Computed values

1. cubic calcium ruthenium trioxide [Pm-3m, no. 221]: PET-OMat-S (machine-learned potential) incompressibility 163 GPa
2. defect chalcopyrite zinc gallium selenide [I-4, no. 82], (001) biaxial strain, ε = +3%: PBE V/N 25.8 Å³/atom
3. BaSrZr2O6 [P4/mmm], +0.75% biaxial strain in the (001) plane: rigid-ion Morse (force field) strain energy 2.120 meV/atom, average in-plane normal stress (+ tensile, − compressive) 3.070 GPa
4. NaTaSeS [P-6m2]: PET-OMAD-S+D3(BJ) (machine-learned potential) GH 52.73 GPa, E_VRH 130.6 GPa, elastic stiffness constant C11 163.8 GPa, elastic stiffness constant C12 59.23 GPa, elastic stiffness constant C13 41.64 GPa, elastic stiffness constant C33 141.7 GPa
5. Sc₃TiN₄ [Pm-3m, no. 221], +3% strain along the [111] axis, no transverse cell relaxation: r²SCAN calculated E_gap 0.00 eV
6. double perovskite Ba₂LuNbO₆: PBE V/N 15.0 Å³/atom
7. CrNbC2 [R-3m]: PBE magnetic moment per atom 0.42 Bohr magnetons per atom
8. Cs2Ge2Cl3Br3 [Cm]: PBEsol shortest Br–neighbor distance in the first coordination shell 2.572 Å, longest Br bond length in the first coordination shell 2.734 Å
9. HfZrS₂Se₂, 2D slab, under an in-plane biaxial strain of +0.75%: PBE mean nearest-neighbour distance 2.610 Å, thickness between the outermost atoms 3.216 Å, shortest Zr–neighbor distance in the first coordination shell 2.586 Å, longest Zr bond length in the first coordination shell 2.713 Å
10. Mo6SbTe8 [R-3]: PET-OMAD-S (machine-learned potential) formation energy per atom -0.14 eV per atom
11. Pd₂Ni₂SiGe₃ [Pm, no. 6]: PBEsol electronic DOS in a window of about ±0.2 eV centered on the Fermi energy 0.325 states/eV per atom
12. FeCo₂Ni₄Au [Pmm2, no. 25], (100) biaxial strain, ε = +1%: MACE-MPA-0 (machine-learned potential) V/N 12.1 Å³/atom
13. VSnS₂Se₂ [P3m1, no. 156], +2.25% (0001) biaxial strain, out-of-plane dimension fixed: PBE+D3(BJ) electronic DOS in a window of about ±0.2 eV centered on the Fermi energy 0.319 states/eV per atom, spin polarization ratio near the Fermi energy 82.22 %, largest on-site spin moment 1.183 μ_B, strain energy 9.614 meV/atom, average in-plane normal stress (+ tensile, − compressive) 3.172 GPa
14. Be₅ZnO₆ [Cm, no. 8]: LDA conduction-band effective mass 0.57 m₀
15. Pd₄SiGe₃ [Pm, no. 6], under an applied pressure of 5 GPa: PET-MAD-S 1.6 (machine-learned potential) V/N 15.3 Å³/atom
16. Ti2MoN3 [P-3m1]: SevenNet-0 (machine-learned potential) (remark: without LO-TO splitting) maximum zone-center phonon frequency (no LO-TO splitting) 485 cm⁻¹
17. TaW3Ag [Cm], +1% uniaxial strain along [001]: PBEsol strain energy 1.721 meV/atom, applied uniaxial stress (σ > 0 for tension) 3.421 GPa
18. Pb2ZrNbO6 [P4/mmm], +2% biaxial strain in the (001) plane, other dimensions held: r²SCAN electronic DOS in a window of about ±0.2 eV centered on the Fermi energy 0.470 states/eV per atom, strain energy 13.55 meV/atom, average in-plane normal stress (+ tensile, − compressive) 7.696 GPa
19. AuZn2 [I4/mmm]: vdW-DF-cx electronic DOS in a window of about ±0.2 eV centered on the Fermi energy 0.234 states/eV per atom, avg. Fermi velocity vF 12.05 10⁵ m/s
20. TiAl3-type NbGa₃, under an applied pressure of 15 GPa: PBEsol volume strain εV -8.517 %
21. Co₄NiSi₁₀ [Immm, no. 71], under an applied pressure of 4 GPa: PBEsol electronic DOS in a window of about ±0.4 eV centered on the Fermi energy 0.283 states/eV per atom
22. 4H-silver: PBEsol elastic stiffness constant C13 81.94 GPa, elastic stiffness constant C33 193.5 GPa, elastic stiffness constant C44 30.06 GPa
23. MoReS₂Se₂ [P3m1, no. 156]: PBE+D3(BJ) a 3.184 Å, unit-cell edge length c 12.39 Å, ρ_calc 7.697 g/cm^3, mean nearest-neighbour distance 2.438 Å
24. ZrTiN2 [C2/m]: PBEsol minimum pair distance r_min around Ti sites 2.119 Å
25. Sb2Te3, sheet: PBEsol lowest zone-center optical phonon frequency (negative if imaginary) 48.38 cm⁻¹
26. Sr₂RuSnO₆ [I4/m, no. 87], uniaxial strain ∥ [001]: +0.5%: PBEsol V/N 12.6 Å³/atom
27. MgZnSSe [P3m1]: PBE conduction-band effective mass 0.18 m₀
28. Ti₂V₃Mo₃ [Pmm2, no. 25]: PET-OMat-S (machine-learned potential) (remark: without LO-TO splitting) maximum zone-center phonon frequency (no LO-TO splitting) 278 cm⁻¹
29. AgBi₂S₃Br [P2₁/m, no. 11], uniaxial strain ∥ [100]: -1.2%: PBEsol conduction-band effective mass 0.32 m₀
30. MgZnO₂ [P3m1, no. 156], P3m1 atomic arrangement with 25% mixed pairs: LDA calculated E_gap 1.34 eV [experiment: Mg0.5Zn0.5O (alloy): band gap 4.5 eV (film, metastable solid solution)]
31. Ba₂HfZrO₆ [P4/mmm, no. 123]: SevenNet-l3i5 (machine-learned potential) elastic stiffness constant C44 83.77 GPa, Poisson's ratio (Hill) 0.247, polycrystalline longitudinal sound velocity 6.279 km s⁻¹, shear sound speed (polycrystalline) 3.640 km s⁻¹, elastic Debye temperature θD 486.2 K
32. KBaF₃ [Pm-3m, no. 221]: PBEsol V/N 19.8 Å³/atom